Simulation summary

Crystal & Symmetry & Case & Theory & Result \\
\hline
AgCuPS4 & I-4 & +1.5% biaxial strain in the (001) plane & r²SCAN & a 6.009 angstrom; unit-cell parameter c 8.409 angstrom; density 3.616 g/cm³; mean nearest-neighbour distance 2.148 angstrom; minimum first-shell coordination distance d_min of P 2.046 angstrom; longest center-to-vertex distance in the P coordination polyhedron 2.046 angstrom \\
tetragonal intermetallic WNi₈ & I4/mmm, tetragonal & - & HSE & formation energy per atom 0.14 eV per atom \\
tetragonal hafnium silver germanide (HfAgGe₂) & P4/nmm, tetragonal & - & HSE & D(E) averaged from about 0.2 eV below to about 0.2 eV above EF 0.370 states/eV per atom; isotropic shear modulus μ (Hill approximation) 64.21 GPa; VRH-averaged elastic modulus E 163.0 GPa; elastic modulus C11 195.1 GPa; elastic modulus C12 102.4 GPa; elastic modulus C13 78.07 GPa \\
orthorhombic intermetallic Rh₄AgCu & Amm2, orthorhombic & - & PBEsol+DMFT & max. long-lived d moment (PM state) 0.245 μB; largest instantaneous d-shell magnetic moment 1.296 μB; quasiparticle mass enhancement 1.297 \\